Simulation summary

* amorphous In-Ga oxide (In:Ga = 2:1), O atom (bonded to 2 In and 1 Ga; 2.37 Å from the defect) at an O vacancy (charge +2; the missing O was bonded to 4 In; nearest metals In at 1.8 Å, In at 2.3 Å, In at 2.5 Å, In at 2.8 Å and Ga at 3.5 Å): LAK on r²SCAN geometries (remark: such values missed their lab check; a learned potential made the glass; includes a lasting rearrangement of the glass) NQCC C_Q for ¹⁷O -5.04 MHz
* amorphous Ga-Zn mixed oxide with a molar Ga-to-Zn ratio of 5:1, O atom (bonded to 3 Ga; 3.94 Å from the defect) at interstitial H (charge -1; as a hydroxyl; nearest metals Ga at 2.4 Å, Ga at 2.5 Å, Ga at 2.8 Å, Ga at 3.0 Å and Ga at 3.2 Å): r2SCAN (remark: such values missed their lab check; a learned potential made the glass; metals trap two of the electrons; includes a lasting rearrangement of the glass) NQCC C_Q for ¹⁷O 3.72 MHz, EFG asymmetry parameter η 0.11